DFT-r2SCAN predicts that an O atom (neighbours Ga at 1.87 Å (which has 4 O), Zn at 1.93 Å (4 O), In at 2.08 Å (5 O); 2.76 Å from the defect) at an O vacancy (charge +2; the missing O was bonded to 2 In and 1 Zn; nearest metals Zn at 2.0 Å, In at 2.1 Å, In at 2.3 Å, Zn at 2.7 Å and Zn at 3.1 Å) in amorphous InGaZnO4 (remark: such values missed their lab check; a learned potential made the glass) has an electric quadrupole coupling constant C_Q of the O-17 nucleus of 6.45 MHz and an EFG asymmetry parameter η of 0.52.